Simulation summary

When Zr$_6$Ti$_4$CuAg (space group I4/mmm) is calculated with LDA (remark: doubtful: it includes the strain energy of another functional's geometry), the ΔE$_{mix}$ vs. P4/mmm Zr$_3$Ti$_2$Ag and P4/mmm Zr$_3$Ti$_2$Cu is 13.29 meV atom⁻¹.